DFT results

Compound  Symmetry  Method  Remark  Energy of mixing from Al8P5As3 and Al8P5Bi3 in the Pm structure [meV/atom]
Al8P5BiAs2  Pm  LC-ωPBE  doubtful: it includes the strain energy of another functional's geometry  9.311